First-principles data

Q: What does DFT (PBEsol) give for RhV in P4/mmm, No. 123?
A: The lowest optical phonon frequency at Γ (imaginary shown as negative) is 179.2 1/cm.

Q: What does SevenNet-l3i5 (machine-learned potential) give for BeZnGe₂Bi₄ in I4̄, No. 82?
A: The lowest optical phonon frequency at Γ (imaginary shown as negative) is 28.13 1/cm.

Task: estimate the hybrid DFT (HSE06) result for TaNb2Cr2Mo in Cmmm (+2.4% biaxial strain in the (010) plane).
Answer: lowest optical phonon frequency at Γ (imaginary shown as negative) 75.22 1/cm

Task: estimate the GAM result for SnV₂ in I4/mmm, No. 139 ((100) biaxial strain, ε∥ = +2%, ε⊥ = 0).
Answer: lowest optical phonon frequency at Γ (imaginary shown as negative) 183.9 1/cm

Task: estimate the DFT (r2SCAN) result for Ga₂Sb in P6₃/mmc, No. 194 (+1.2% [0001] uniaxial strain).
Answer: lowest optical phonon frequency at Γ (imaginary shown as negative) -60.52 1/cm

Q: What does DFT (PBEsol) give for La₂SSeH₂ in P3̄m1, No. 164 (lattice parameters set to Y₂SSeH₂ values)?
A: The lowest optical phonon frequency at Γ (imaginary shown as negative) is 127.4 1/cm, the mean clamped-ion dielectric constant is 8.892, the polarization-averaged long-wavelength refractive index is 2.982 and the extraordinary minus ordinary refractive index is -0.048.

Task: estimate the DFT (PBEsol) result for K2ThCu2S4 in C2/m (at 3 GPa).
Answer: lowest optical phonon frequency at Γ (imaginary shown as negative) 79.78 1/cm

Q: What does SevenNet-0 (machine-learned potential) give for BiCd₂SbO₆ in R3̄, No. 148?
A: The lowest optical phonon frequency at Γ (imaginary shown as negative) is 53.17 1/cm.

Q: What does DFT (r2SCAN) give for CdCaGe in P4/nmm, No. 129 (lattice parameters set to CaMgGe values)?
A: The lowest optical phonon frequency at Γ (imaginary shown as negative) is 81.72 1/cm.

Q: What does r2SCAN+D3(BJ)-ATM give for Ti₂HfSiC₄ in P3m1, No. 156?
A: The lowest optical phonon frequency at Γ (imaginary shown as negative) is 75.73 1/cm.

Task: estimate the PET-OMat-S (machine-learned potential) result for ordered Cr₃Al₀.₅Ga₀.₅N in Fm3̄m, No. 225.
Answer: lowest optical phonon frequency at Γ (imaginary shown as negative) 99.03 1/cm

Task: estimate the PET-MAD-S 1.6+D3(BJ) (machine-learned potential) result for K5H4Br in Immm.
Answer: lowest optical phonon frequency at Γ (imaginary shown as negative) 12.38 1/cm

Task: estimate the PET-OMat-S (machine-learned potential) result for AgPd₅ in P4/mmm, No. 123.
Answer: lowest optical phonon frequency at Γ (imaginary shown as negative) 60.51 1/cm

Task: estimate the SevenNet-0 (machine-learned potential) result for Si₂Ge₃C in Imm2, No. 44 (under 10 GPa) (remark: doubtful: it relaxed to a cell whose proportions differ from the given one's by over 8%).
Answer: lowest optical phonon frequency at Γ (imaginary shown as negative) 89.49 1/cm

Task: estimate the SevenNet-l3i5 (machine-learned potential) result for Fe₂SrS₄ in I4/m, No. 87.
Answer: lowest optical phonon frequency at Γ (imaginary shown as negative) 19.90 1/cm

Task: estimate the r2SCAN+rVV10 result for Bi₄SnO₇ in P3̄m1, No. 164.
Answer: lowest optical phonon frequency at Γ (imaginary shown as negative) -172.8 1/cm

Task: estimate the hybrid DFT (HSE06) result for L12 Ir₃Ti.
Answer: lowest optical phonon frequency at Γ (imaginary shown as negative) 133.3 1/cm

Q: What does hybrid DFT (HSE06) give for SnGaAlMgAs₄ in I4̄, No. 82 (under 4 GPa)?
A: The lowest optical phonon frequency at Γ (imaginary shown as negative) is 68.22 1/cm.

Task: estimate the MACE-MPA-0 (machine-learned potential) result for ZnRhHf₄ in P4/mmm, No. 123 (ε_biax = +2% in the (001) plane).
Answer: lowest optical phonon frequency at Γ (imaginary shown as negative) 58.42 1/cm

Q: What does DFT (PBEsol) give for L12 Pd₃Fe (ε_biax = +3% in the (110) plane)?
A: The lowest optical phonon frequency at Γ (imaginary shown as negative) is 111.8 1/cm.

When In0.5Ga0.5As (alloy, F-43m) is measured, the thermal conductivity is 0.05 W/(cm K) (polycrystal, lattice part, minimum of the alloy series).
Q: What does DFT (PBEsol) give for CuAu-I ordered In₀.₅Ga₀.₅As in P4̄m2, No. 115?
A: The lowest optical phonon frequency at Γ (imaginary shown as negative) is 58.14 1/cm, the κl,avg (300 K) is 18.28 W m-1 K-1, the κ_lat ⊥ c at room temperature is 18.59 W m-1 K-1, the phonon thermal conductivity along the c-axis at room temperature is 17.68 W m-1 K-1 and the isotopically pure lattice thermal conductivity κ_pure at room temperature, averaged over x, y and z is 18.37 W m-1 K-1.

Task: estimate the PET-OMat-S (machine-learned potential) result for Al₂Ga₃N₄P in Cm, No. 8 (ε_biax = -2% in the (010) plane).
Answer: lowest optical phonon frequency at Γ (imaginary shown as negative) 102.9 1/cm

Task: estimate the DFT (PBEsol) result for D019 Mn₃Ge (ε_biax = +0.8% in the (0001) plane).
Answer: lowest optical phonon frequency at Γ (imaginary shown as negative) 126.9 1/cm

Q: What does hybrid DFT (HSE06) give for Ga₂Sc in P6/mmm, No. 191?
A: The lowest optical phonon frequency at Γ (imaginary shown as negative) is 67.33 1/cm.

Q: What does PET-OMat-S (machine-learned potential) give for Hf₄SiC₂As in P6̄m2, No. 187?
A: The lowest optical phonon frequency at Γ (imaginary shown as negative) is 68.39 1/cm.

Q: What does SG4 give for Hg2SnSiAs4 in I-4 (+2% biaxial strain in the (001) plane)?
A: The lowest optical phonon frequency at Γ (imaginary shown as negative) is 19.66 1/cm.

Q: What does MACE-MPA-0+D3(BJ) (machine-learned potential) give for CdCaSrTeO₆ in Cm, No. 8?
A: The lowest optical phonon frequency at Γ (imaginary shown as negative) is 40.40 1/cm.

Task: estimate the DFT (PBEsol) result for NbZrW in Imma.
Answer: lowest optical phonon frequency at Γ (imaginary shown as negative) 59.44 1/cm, electron-phonon coupling parameter 0.446 and electron mean free path (EMFP) at room temperature 3.901 nm

Task: estimate the hybrid DFT (HSE06) result for HfNbSi in Ima2.
Answer: lowest optical phonon frequency at Γ (imaginary shown as negative) 124.0 1/cm

Task: estimate the hybrid DFT (HSE06) result for VNbB₈ in C2/m, No. 12 (under 12 GPa).
Answer: lowest optical phonon frequency at Γ (imaginary shown as negative) 247.5 1/cm

Q: What does hybrid DFT (HSE06) give for Zr2AgZn in P4/mmm?
A: The lowest optical phonon frequency at Γ (imaginary shown as negative) is 99.06 1/cm.

Task: estimate the MACE-MPA-0 (machine-learned potential) result for RbLiCdO2 in P3m1.
Answer: lowest optical phonon frequency at Γ (imaginary shown as negative) 66.26 1/cm